DFT results

[transition-state theory on rev-vdW-DF2//r2SCAN+rVV10] clean Mo(110), reaction MoCl5 → MoCl4* + Cl* at a full inhibitor layer of imidazole (bound by imidazole → C3H3N2* + ½ H2; 5.9 per nm²), in-plane cell area 1.54 nm², pressure of the gas 10 Pa (remark: not checked against measurements; each molecule is taken to wait as the bound ion; with estimated vibrations): lg(k_rev/s⁻¹), T = 400 °C = 3.3
[transition-state theory on HSE06-D3(BJ)//r2SCAN+rVV10] non-crystalline SiO2 with 4.1 surface OH groups per square nanometer, reaction [C2H3O2]* + MoO2Br2 → Br* + [C2H3O2]MoO2Br at a full inhibitor layer of acetic acid (bound by AcOH + OH* → C2H3O2* + H2O; 3.4 per nm²), less one molecule per cell,, in-plane cell area 1.45 nm², pressure of the gas 10 Pa (remark: not checked against measurements; one patch of a glass that a learned potential made; the slab has a lower form; with estimated vibrations): log₁₀ of the net reaction rate per surface site (s⁻¹) at 250 °C, side reactions ignored = -10.1, log₁₀ of the net reaction rate per surface site (s⁻¹) at 400 °C, side reactions ignored = -8.0, log₁₀ of the net reaction rate per surface site (s⁻¹) at 550 °C, side reactions ignored = -6.7
[ωB97M-V/C-PCM//B3LYP-D4] aqueous-phase Si–Br bond breaking by F⁻ attack on a Si(SiH3)3–Br cluster representing silicon after halogen etching, 3 additional explicit water molecules, 1 M etchant, associative mechanism (remark: this method missed its lab check; no saddle was found, so a constrained structure stands in for it; in ωB97M-V/SMD it lies below a neighboring minimum, so is no barrier from that side): Gibbs free energy of the first transition state (Si-F bond formation) relative to the separated reactants at 25 °C = 41.7 kJ/mol
[PBEsol (partly with r2SCAN force constants) + T-matrix] ZB gallium monoarsenide, Cd dopant on a Ga site, defect charge of -1 (remark: not checked against measurements; the defect's scattering is probably a little low; a weak resonance can come from the cell's size): phonon frequency at the scattering resonance = 1.5 THz
[ωB97M-V//ωB97X-D3(BJ)] gaseous GeMe3, name: trimethylgermanium: weight of Ge-centered 4p orbitals in the relaxed anion's excess-electron orbital = 56 %, weight of Ge-centered 4s orbitals in the relaxed anion's excess-electron orbital = 20 %, weight of C-centered 2p orbitals in the relaxed anion's excess-electron orbital = 11 %, weight of H-centered 1s orbitals in the relaxed anion's excess-electron orbital = 8 %, rms radius of the added electron's orbital at the anion equilibrium geometry = 2.0 Å
[rev-vdW-DF2] adsorbed MoO2(HCl)(NH2)Cl on β-phase Mo2N(001) with a mixed Mo–N termination (remark: some starts fell apart, so it may be short-lived): shortest bond between an Mo atom of the adsorbate and an Mo atom of the surface = 2.68 Å, shortest interfacial Cl–Mo bond, adsorbate Cl to surface Mo = 2.47 Å, shortest interfacial N–Mo bond, adsorbate N to surface Mo = 2.14 Å, shortest interfacial O–Mo bond, adsorbate O to surface Mo = 1.97 Å, longest Mo-Cl bond length in the adsorbate = 2.91 Å, r(Cl–H) within the adsorbate = 1.32 Å
[r2SCAN+rVV10] originally adsorbate-free amorphous HfO2 following oxygen-to-bromine exchange (0.8 O removed per nm², 2 Br added per O removed), 1.20 nm² supercell (remark: from a provisional projection; one patch of a glass that a learned potential made): pre-modification mean ICOHP of the back bonds to O that survive, at surface Hf that becomes bonded to 1 added Br = -4.65 eV, final-state average ICOHP of the unbroken back bonds to O of surface Hf atoms having 1 added Br neighbours = -4.79 eV
[HSE] diamond cubic elemental silicon in #227, interstitial N, charge 0, spin 1/2, about Cs symmetry, nucleus: Si with 4 Si at 2.29 to 2.36 Å, 2.29 Å from the atom with the most spin, mean of 2 alike (remark: the isotropic part lacks core polarization): ²⁹Si a_iso = -13.2 MHz, axial spin-dipolar term b of the ²⁹Si A-tensor (A∥ = a_iso + 2b) = -1.40 MHz
[ωB97M(2)//PBE0-D3(BJ)] gas-phase reaction VCl3(hmds) → VCl3 + hmds, hmds: bis(trimethylsilyl)amido (remark: not checked against measurements): bond dissociation enthalpy at 298 K = 345.8 kJ/mol
[rev-vdW-DF2//r2SCAN+rVV10] clean Ru(0001), reaction [C4H9S]* + Ta(NMe2)5 → NMe2* + [C4H9S]Ta(NMe2)4 (Ta(NMe2)5 = pentakis(dimethylamido)tantalum) at a full inhibitor layer of butanethiol (bound by BuSH → C4H9S* + ½ H2; 5.7 per nm²), less one molecule per cell,, surface cell area 1.57 nm² (remark: not checked against measurements; a structure isn't fully relaxed; an inhibitor lifts off the surface, over an unknown barrier; from a constrained structure, not a true saddle): ETS − E(separated reactants) = 6.02 eV, reaction barrier from the adsorbed state = 6.63 eV
[r²SCAN] InGaZnO4 (amorphous, low density, 5.53 g/cm³), O atom (bonded to 1 In and 3 Zn; 3.09 Å from the defect) at an O vacancy holding two H (charge 0; as two H on metals; the missing O was bonded to 1 Ga and 2 Zn; nearest metals Zn at 1.7 Å, Ga at 2.2 Å, Zn at 2.6 Å, Zn at 3.3 Å and Ga at 3.7 Å) (remark: such values missed their lab check; a learned potential made the glass; includes a lasting rearrangement of the glass): C_Q (e²qQ/h) of ¹⁷O = 2.09 MHz, EFG asymmetry parameter η = 0.30
[r2SCAN+rVV10] one CH4 molecule on free-standing single-layer graphene with one N-substituted nanopore (six C atoms of one ring removed, 6 edge C → N), at the transition state for permeation (remark: the molecule can also react with the sheet): 7th highest harmonic vibrational frequency of the guest with the sheet fixed = 1319 cm-1, 8th highest harmonic vibrational frequency of the guest with the sheet fixed = 1300 cm-1, 9th highest harmonic vibrational frequency of the guest with the sheet fixed = 1289 cm-1, 10th highest harmonic vibrational frequency of the guest with the sheet fixed = 421 cm-1, 11th highest harmonic vibrational frequency of the guest with the sheet fixed = 402 cm-1, 12th highest harmonic vibrational frequency of the guest with the sheet fixed = 216 cm-1